Simulation summary

With r²SCAN, we obtain for CeMgRu (C2/m, No. 12) a net magnetic moment of 0.00 μB per atom.